Relaxed structures from a DFT study of the reaction O-H* + O-Sn(NMe2)3* → (O)2Sn(NMe2)2* + HNMe2 (later ligand exchange; following O-H* + Sn(NMe2)4 → O-Sn(NMe2)3* + HNMe2; the grafted Sn is bonded to one O of the surface) on Si(100)-(2×1), with one OH and one H on each dimer, and every OH on the same side of the row

They can include metastable forms, forms that only their symmetry keeps from distorting, and reference structures, such as a clean host or a free molecule. Many lattices were held, and may come from another functional. Learned potentials proposed many of the starting structures, and made any amorphous part.

A slab (4 C, 34 H, 2 N, 4 O, 56 Si and 1 Sn atoms), relaxed in r2SCAN+rVV10 with the first 32 atoms held:
101
Lattice="10.8715 0 0 0 10.8715 0 0 0 27.5" pbc="T T F"
H 0.806 0.806 6.005
H 6.239 0.804 6
H 1.912 1.912 6.005
H 7.35 1.914 6
H 3.524 3.524 6.005
H 8.957 3.522 6
H 4.63 4.63 6.005
H 10.068 4.632 6
H 0.804 6.239 6
H 6.242 6.242 6.005
H 7.348 7.348 6.005
H 1.914 7.35 6
H 3.522 8.957 6
H 8.959 8.959 6.005
H 4.632 10.068 6
H 10.066 10.066 6.005
Si 0 0 6.928
Si 5.436 0 6.928
Si 2.718 2.718 6.928
Si 8.154 2.718 6.928
Si 0 5.436 6.928
Si 5.436 5.436 6.928
Si 2.718 8.154 6.928
Si 8.154 8.154 6.928
Si 4.077 1.359 8.287
Si 9.513 1.359 8.287
Si 1.359 4.077 8.287
Si 6.795 4.077 8.287
Si 4.077 6.795 8.287
Si 9.513 6.795 8.287
Si 1.359 9.513 8.287
Si 6.795 9.513 8.287
Si 8.131 0.024 9.64
Si 5.46 2.703 9.643
Si 10.849 2.739 9.642
Si 8.171 5.407 9.64
Si 2.696 5.459 9.641
Si 0.03 8.135 9.64
Si 5.411 8.178 9.64
Si 2.732 10.846 9.644
Si 1.347 1.352 10.926
Si 4.083 4.088 10.923
Si 6.785 6.787 10.911
Si 9.524 9.522 10.911
Si 6.797 1.364 11.074
Si 9.506 4.067 11.076
Si 1.367 6.799 11.078
Si 4.071 9.509 11.077
Si 2.744 2.692 12.219
Si 8.189 8.121 12.193
Si 10.857 0.005 12.268
Si 5.424 5.455 12.261
Si 8.155 2.708 12.489
Si 0.004 5.428 12.452
Si 2.726 8.149 12.493
Si 5.442 10.867 12.457
Si 6.891 9.413 13.632
Si 4.024 1.418 13.73
Si 1.446 3.996 13.662
Si 6.724 4.153 13.712
Si 9.456 6.848 13.709
Si 1.286 9.577 13.726
Si 9.561 1.284 13.79
Si 4.146 6.741 13.791
Si 2.214 0.501 14.93
Si 0.53 2.242 14.928
Si 4.928 3.239 14.922
Si 3.189 4.919 14.949
Si 7.662 5.934 14.922
Si 10.371 8.638 14.93
Si 5.981 7.686 14.956
Si 8.619 10.315 14.961
H 2.567 0.142 16.34
H 5.299 2.914 16.33
H 8.053 5.532 16.305
H 10.754 8.257 16.321
O 0.241 2.855 16.462
O 2.686 5.295 16.488
O 5.695 8.262 16.476
O 8.07 10.601 16.502
H 1.969 4.736 16.812
H 10.579 2.306 17.044
H 4.648 0.916 17.649
Sn 6.957 9.348 17.566
H 6.337 1.428 17.856
H 6.759 6.471 18.347
N 8.236 7.965 18.277
C 5.495 0.942 18.354
H 9.82 9.33 18.482
H 8.387 5.937 18.777
H 3.904 9.658 18.788
N 5.882 10.495 18.837
C 7.671 6.765 18.872
H 10.214 7.657 18.885
C 9.433 8.426 18.959
H 5.197 1.566 19.207
C 4.765 9.792 19.461
H 5.077 8.803 19.811
H 7.441 6.884 19.944
H 9.267 8.635 20.028
H 4.425 10.362 20.335

A slab (4 C, 34 H, 2 N, 4 O, 56 Si and 1 Sn atoms), relaxed in r2SCAN+rVV10 with the first 32 atoms held:
101
Lattice="10.8715 0 0 0 10.8715 0 0 0 27.5" pbc="T T F"
H 0.806 0.806 6.005
H 6.239 0.804 6
H 1.912 1.912 6.005
H 7.35 1.914 6
H 3.524 3.524 6.005
H 8.957 3.522 6
H 4.63 4.63 6.005
H 10.068 4.632 6
H 0.804 6.239 6
H 6.242 6.242 6.005
H 7.348 7.348 6.005
H 1.914 7.35 6
H 3.522 8.957 6
H 8.959 8.959 6.005
H 4.632 10.068 6
H 10.066 10.066 6.005
Si 0 0 6.928
Si 5.436 0 6.928
Si 2.718 2.718 6.928
Si 8.154 2.718 6.928
Si 0 5.436 6.928
Si 5.436 5.436 6.928
Si 2.718 8.154 6.928
Si 8.154 8.154 6.928
Si 4.077 1.359 8.287
Si 9.513 1.359 8.287
Si 1.359 4.077 8.287
Si 6.795 4.077 8.287
Si 4.077 6.795 8.287
Si 9.513 6.795 8.287
Si 1.359 9.513 8.287
Si 6.795 9.513 8.287
Si 8.128 0.025 9.639
Si 5.458 2.706 9.644
Si 10.848 2.74 9.642
Si 8.17 5.407 9.641
Si 2.697 5.458 9.643
Si 0.03 8.135 9.639
Si 5.413 8.176 9.642
Si 2.735 10.845 9.644
Si 1.35 1.353 10.921
Si 4.084 4.091 10.929
Si 6.784 6.784 10.917
Si 9.519 9.519 10.906
Si 6.794 1.366 11.074
Si 9.506 4.069 11.076
Si 1.369 6.8 11.078
Si 4.073 9.507 11.078
Si 2.744 2.692 12.219
Si 8.188 8.12 12.196
Si 10.856 0.005 12.253
Si 5.425 5.455 12.277
Si 8.15 2.714 12.488
Si 0.005 5.43 12.453
Si 2.731 8.146 12.494
Si 5.441 10.867 12.458
Si 6.896 9.42 13.635
Si 4.021 1.416 13.731
Si 1.451 4.002 13.662
Si 6.724 4.15 13.73
Si 9.456 6.848 13.712
Si 1.283 9.577 13.709
Si 9.563 1.288 13.77
Si 4.149 6.744 13.809
Si 2.195 0.505 14.912
Si 0.523 2.248 14.913
Si 4.93 3.223 14.94
Si 7.664 5.939 14.935
Si 10.376 8.641 14.922
Si 3.192 4.914 14.962
Si 5.992 7.699 14.968
Si 8.634 10.325 14.952
H 2.5 0.147 16.328
H 5.302 2.855 16.342
H 8.055 5.551 16.323
H 10.769 8.263 16.312
O 0.229 2.846 16.451
O 2.678 5.29 16.497
O 5.719 8.284 16.492
O 8.102 10.624 16.491
H 1.957 4.734 16.817
H 10.545 2.3 17.016
H 4.479 0.788 17.584
Sn 6.964 9.383 17.567
H 4.019 9.961 17.836
N 8.293 8.066 18.307
C 4.48 10.831 18.309
H 9.843 9.479 18.433
H 6.861 6.533 18.462
H 6.598 1.619 18.679
N 5.81 10.496 18.798
H 8.51 6.073 18.904
H 10.292 7.832 18.884
C 9.491 8.581 18.948
C 7.768 6.881 18.965
H 3.849 0.26 19.156
C 6.485 0.778 19.381
H 7.479 0.499 19.746
H 7.537 7.046 20.03
H 9.343 8.819 20.015
H 5.905 1.136 20.241

A slab (4 C, 34 H, 2 N, 4 O, 56 Si and 1 Sn atoms), relaxed in r2SCAN+rVV10 with the first 32 atoms held:
101
Lattice="10.8715 0 0 0 10.8715 0 0 0 27.5" pbc="T T F"
H 0.806 0.806 6.006
H 6.239 0.804 6
H 1.912 1.912 6.006
H 7.35 1.914 6
H 3.524 3.524 6.006
H 8.957 3.522 6
H 4.63 4.63 6.006
H 10.068 4.632 6
H 0.804 6.239 6
H 6.242 6.242 6.006
H 7.348 7.348 6.006
H 1.914 7.35 6
H 3.522 8.957 6
H 8.959 8.959 6.006
H 4.632 10.068 6
H 10.066 10.066 6.006
Si 0 0 6.928
Si 5.436 0 6.928
Si 2.718 2.718 6.928
Si 8.154 2.718 6.928
Si 0 5.436 6.928
Si 5.436 5.436 6.928
Si 2.718 8.154 6.928
Si 8.154 8.154 6.928
Si 4.077 1.359 8.287
Si 9.513 1.359 8.287
Si 1.359 4.077 8.287
Si 6.795 4.077 8.287
Si 4.077 6.795 8.287
Si 9.513 6.795 8.287
Si 1.359 9.513 8.287
Si 6.795 9.513 8.287
Si 8.131 0.025 9.641
Si 5.459 2.705 9.643
Si 10.848 2.74 9.643
Si 8.171 5.408 9.641
Si 2.696 5.459 9.644
Si 0.03 8.134 9.64
Si 5.412 8.176 9.642
Si 2.734 10.846 9.643
Si 1.352 1.354 10.921
Si 4.084 4.089 10.926
Si 6.785 6.784 10.917
Si 9.524 9.52 10.909
Si 6.797 1.368 11.074
Si 9.507 4.072 11.078
Si 1.365 6.798 11.08
Si 4.07 9.507 11.077
Si 2.744 2.693 12.218
Si 8.19 8.12 12.196
Si 10.864 0.003 12.257
Si 5.428 5.449 12.272
Si 8.153 2.717 12.49
Si 0.003 5.43 12.462
Si 2.724 8.147 12.494
Si 5.44 10.869 12.452
Si 6.892 9.422 13.626
Si 4.024 1.418 13.725
Si 1.451 3.998 13.669
Si 6.724 4.151 13.736
Si 9.452 6.852 13.72
Si 1.287 9.579 13.726
Si 9.573 1.293 13.765
Si 4.143 6.736 13.792
Si 2.219 0.5 14.927
Si 0.534 2.239 14.923
Si 4.931 3.217 14.942
Si 7.654 5.948 14.94
Si 5.971 7.701 14.949
Si 10.366 8.65 14.931
Si 8.626 10.34 14.939
Si 3.197 4.912 14.961
H 2.575 0.146 16.336
H 5.296 2.84 16.341
H 8.041 5.568 16.333
H 10.744 8.275 16.327
O 0.228 2.837 16.46
O 2.688 5.294 16.498
O 5.653 8.298 16.456
O 8.079 10.675 16.467
H 1.961 4.745 16.816
H 10.536 2.29 17.017
Sn 6.822 9.521 17.481
N 5.502 10.867 18.196
N 8.099 8.2 18.327
H 3.928 9.477 18.261
H 6.93 1.525 18.365
H 6.648 6.687 18.45
H 9.675 9.581 18.45
H 3.5 0.257 18.727
H 5.281 1.981 18.804
C 4.282 10.36 18.8
C 6.023 1.174 18.865
H 8.285 6.201 18.908
H 10.089 7.926 18.908
C 7.552 7.018 18.968
C 9.304 8.693 18.968
H 6.246 1.01 19.933
H 4.396 10.104 19.867
H 7.314 7.173 20.033
H 9.161 8.938 20.034

A slab (4 C, 34 H, 2 N, 4 O, 56 Si and 1 Sn atoms), relaxed in r2SCAN+rVV10 with the first 32 atoms held:
101
Lattice="10.8715 0 0 0 10.8715 0 0 0 27.5" pbc="T T F"
H 0.806 0.806 6.005
H 6.239 0.804 6
H 1.912 1.912 6.005
H 7.35 1.914 6
H 3.524 3.524 6.005
H 8.957 3.522 6
H 4.63 4.63 6.005
H 10.068 4.632 6
H 0.804 6.239 6
H 6.242 6.242 6.005
H 7.348 7.348 6.005
H 1.914 7.35 6
H 3.522 8.957 6
H 8.959 8.959 6.005
H 4.632 10.068 6
H 10.066 10.066 6.005
Si 0 0 6.928
Si 5.436 0 6.928
Si 2.718 2.718 6.928
Si 8.154 2.718 6.928
Si 0 5.436 6.928
Si 5.436 5.436 6.928
Si 2.718 8.154 6.928
Si 8.154 8.154 6.928
Si 4.077 1.359 8.287
Si 9.513 1.359 8.287
Si 1.359 4.077 8.287
Si 6.795 4.077 8.287
Si 4.077 6.795 8.287
Si 9.513 6.795 8.287
Si 1.359 9.513 8.287
Si 6.795 9.513 8.287
Si 8.129 0.022 9.641
Si 5.45 2.693 9.642
Si 10.849 2.743 9.64
Si 8.177 5.423 9.643
Si 2.694 5.458 9.642
Si 0.017 8.126 9.64
Si 5.414 8.177 9.643
Si 2.748 10.852 9.639
Si 1.371 1.367 10.91
Si 4.067 4.071 10.922
Si 6.8 6.807 10.925
Si 9.502 9.501 10.915
Si 6.787 1.354 11.075
Si 9.515 4.084 11.072
Si 1.354 6.791 11.077
Si 4.083 9.515 11.079
Si 5.459 5.412 12.217
Si 0.035 10.838 12.194
Si 2.71 2.72 12.261
Si 8.145 8.167 12.269
Si 8.156 2.716 12.45
Si 0 5.434 12.486
Si 2.722 8.148 12.461
Si 5.441 10.866 12.492
Si 9.608 1.267 13.623
Si 4.004 1.424 13.729
Si 6.739 4.136 13.722
Si 4.168 6.715 13.67
Si 9.443 6.867 13.729
Si 1.3 9.572 13.717
Si 1.417 4.011 13.768
Si 6.861 9.455 13.789
Si 2.209 0.498 14.935
Si 0.466 2.187 14.939
Si 4.94 3.217 14.93
Si 3.253 4.955 14.927
Si 7.649 5.936 14.937
Si 10.375 8.661 14.932
Si 8.693 10.413 14.946
Si 5.916 7.631 14.957
H 2.59 0.122 16.329
H 5.3 2.867 16.339
H 8.015 5.558 16.336
H 10.759 8.277 16.323
O 8.388 0.124 16.461
O 10.778 2.525 16.462
O 2.949 5.548 16.466
O 5.407 8.02 16.492
H 4.682 7.47 16.814
H 2.403 4.991 17.029
Sn 9.553 1.347 17.487
N 10.87 0.054 18.316
N 8.228 2.66 18.251
H 9.603 4.244 18.289
H 6.718 1.212 18.444
H 9.475 9.358 18.422
H 1.515 1.497 18.464
H 7.964 4.656 18.804
C 7.067 2.122 18.939
H 6.251 2.856 18.895
C 8.739 3.879 18.851
H 0.257 8.928 18.873
C 10.367 9.716 18.943
H 1.995 10.729 18.91
C 1.178 0.589 18.971
H 9.026 3.759 19.91
H 1.016 0.818 20.037
H 7.255 1.898 20.003
H 10.123 9.851 20.01
